DD-PBE0 on HSE06 geometries run on C (Fd-3m), Na on C's site, charge -2, spin 1/2, about C3v symmetry, nucleus: C with 4 C at 1.52 to 1.55 Å, 2.23 Å from the atom with the most spin, mean of 3 alike finished: A_iso(¹³C) = 42.8 MHz, axial component b of the carbon-13 hyperfine tensor (A∥ = a + 2b) = 4.43 MHz, Voronoi atomic spin population ρ = 0.038 electrons
PBEsol on HSE06 geometries run on 4H-SiC, complex formed by boron substituting for carbon and germanium substituting for silicon, 4H polytype, charge 0, spin 1/2, on the hexagonal site of Si and the quasi-cubic site of C, about C1 symmetry, nucleus: C with 4 Si at 1.89 Å, 6.2 Å from the atom with the most spin finished: A_iso(¹³C) = 3.74 MHz, axial component b of the carbon-13 hyperfine tensor (A∥ = a + 2b) = 6.45 MHz, Voronoi atomic spin population ρ = 0.057 electrons